ScMg5Ag6 [Immm] was studied in r²SCAN, where its energy of formation equals -0.21 eV/atom.

Within r²SCAN, Ca₂YTaN₄ [P2/m, No. 10] is found to have an energy of formation of -1.54 eV/atom.